Crystal; Symmetry; Case; Theory; Remark; Result
hydroxylated α-Al2O3(0001), with 15.3 bridging OH per nm²; -; gain peak (mostly the O-H stretch of OH bonded to two Al) in the infrared difference spectrum (after less before, reacting groups only, field normal to the surface, 20 cm-1 line width) of the step O-H* + (O)2MoF4* → (O)3MoF3* + HF (earlier: MoF6 binds at O-H and loses F as HF, then the grafted group loses F as HF to another O-H), 1.4 nm² cell; r2SCAN+rVV10; "such values missed their lab check in r2SCAN+rVV10; the product may have lower forms"; ν̃_harm 3831 cm^-1
Si(001)-2×1 with the top layer replaced by Ge, clean elsewhere; -; band of the bend of GeH bonded to Ge and two Si (2 modes per cell) at the reacting site after the step SiH2* → SiH* + H* (bridging neighbouring atoms of two dimers in one row (Ge and Ge)), 2.4 nm² cell; r2SCAN+rVV10; the product may have lower forms; "intensity-weighted band centre (harmonic) 569 cm^-1; harmonic frequency ω of the deuterated analog (D for H) 407 cm^-1"
amorphous SiO2 with 4.1 OH per nm²; -; "band of the twist of CH2 bonded to C and N (mixed with the bend of OH bonded to Si; the higher in wavenumber of 2 such; one mode per cell) at the reacting site after the step O-H* + SiMe3(NC4H8) → O-SiMe2(NC4H8)* + CH4, 1.5 nm² cell"; r2SCAN+rVV10; "such values missed their lab check in r2SCAN+rVV10; one small patch, and a learned potential made the glass; the product may have lower forms"; ν̃_harm 1264 cm^-1
β-Si3N4(0001) with 6.0 NH2/nm² and 6.0 NH/nm²; -; "band of the rock of CH3 bonded to N (mixed with the antisymmetric deformation of CH3 bonded to N; the highest in wavenumber of 3 such; one mode per cell) at the reacting site after the step N-Hf(NH2)(NMe2)2* + NH3 → N-Hf(NH2)2(NMe2)* + HNMe2 (earlier: Hf(NMe2)4 binds at N-H and loses NMe2 as HNMe2, then NH3 replaces the grafted group's NMe2 with NH2, releasing HNMe2), 1.5 nm² cell"; r2SCAN+rVV10; "such values missed their lab check in r2SCAN+rVV10; the product may have lower forms"; ν̃_harm 1263 cm^-1
orthorhombic HfO2; Pca21; O_i-O_i associate, charge 0, at a 3-fold site of O, C1 symmetry, local vibrational mode: the highest of 2, mainly a stretch of O-O; PBEsol at r2SCAN's lattice; its lab check passed, but had no case like this; ν_harm 909 cm^-1
diamond-cubic Ge; Fd-3m; N on Ge's site next to a vacancy of Ge, at the measured lattice, charge -3, C3v symmetry, local vibrational mode: the only one, 2-fold degenerate; HSE06 hybrid DFT; -; harmonic vibrational frequency (64-site supercell, single k-point) 567 cm^-1
3C-SiC; F-43m; B on Si's site next to a vacancy of C, 3C polytype, charge +1, C3v symmetry, local vibrational mode: the only one, mostly of atoms other than the defect's B, 2-fold degenerate, in a phonon gap; RPBE at r2SCAN's lattice; its lab check passed, but had no case like this; ν_harm 691 cm^-1
pristine Ru(0001); -; "band of the antisymmetric Ru-B stretch of B bonded to three Ru (mixed with the antisymmetric stretch of H bonded to B and Ru; the higher in wavenumber of 2 such; one mode per cell) at the reacting site after the step BH3 → BH2* + H*, 1.0 nm² cell"; r2SCAN+rVV10; "such values missed their lab check in r2SCAN+rVV10; the product may have lower forms"; "ν̃_harm 451 cm^-1; harmonic frequency ω of the deuterated analog (D for H) 417 cm^-1"
amorphous InGaZnO4 surface carrying 6.9 × 10¹⁴ OH/cm²; -; "band of the rock of CH3 bonded to Al (the higher in wavenumber of 2 such; 2 modes per cell) at the reacting site before the step O-H* + O-AlMe2* → (O)2AlMe* + CH4 (earlier: AlMe3 monomer binds at O-H and loses Me as CH4), 1.2 nm² cell"; r2SCAN+rVV10; "such values missed their lab check in r2SCAN+rVV10; one small patch, and a learned potential made the glass; noisy force constants"; intensity-weighted band centre (harmonic) 702 cm^-1
hexagonal La2O3; -; Si_La-Si_La associate, charge 0, C1 but nearly Cs symmetry, local vibrational mode: the 3rd highest of 6; r2SCAN meta-GGA; its lab check passed, but had no case like this; "ν_harm 823 cm^-1; harmonic vibrational frequency ω after ²⁸Si-to-³⁰Si isotopic substitution of the defect's two Si atoms 810 cm^-1"
GaN; -; B_Ga-F_i associate, charge -1, C3v symmetry, local vibrational mode: the 2nd highest of 7; HSE06 at r2SCAN's lattice; -; ν_harm 832 cm^-1
CuAu-type InGaAs2; -; Va_In-H_i associate, In and Ga in alternate (001) planes (the real alloy is mostly random), charge -1, Cs symmetry, local vibrational mode: the 2nd highest of 3, a bend or wag of H across its bond to As; HSE06 at r2SCAN's lattice; -; harmonic vibrational frequency (64-site supercell, single k-point) 613 cm^-1
GaP; -; O_P-O_P associate, charge +2, C2v symmetry, local vibrational mode: the 6th highest of 6 found about its light atoms, shared by the defect's O and O, in a phonon gap; r2SCAN meta-GGA; its lab check passed, but had no case like this; "ν_harm 278 cm^-1; vibrational frequency in the harmonic approximation with both oxygen atoms of the defect as oxygen-18 rather than oxygen-16 269 cm^-1"
ZnTe; -; P_Te-H_i associate, charge 0, C3v symmetry, local vibrational mode: the highest of 7 found about its light atoms, mainly a stretch of P-H; PBEsol at r2SCAN's lattice; the defect has a further local mode, which wasn't calculated; harmonic vibrational frequency (64-site supercell, single k-point) 2138 cm^-1
cubic C; Fd-3m; S_C-C_i associate, charge +2, C1 symmetry, further mode above the host's phonon bands: the only one, largest on a C with 4 C as neighbours; r2SCAN meta-GGA; -; ν_harm 1386 cm^-1
pristine Mo(110); -; band of the symmetric Mo-C stretch of CH bonded to two C and Mo (one mode per cell) at the reacting site after the step aniline → NHPh* + H* (aniline dissociates at a bond to H), 1.1 nm² cell; r2SCAN+rVV10; "such values missed their lab check in r2SCAN+rVV10; the product may have lower forms"; "ν̃_harm 347 cm^-1; harmonic frequency ω of the deuterated analog (D for H) 338 cm^-1"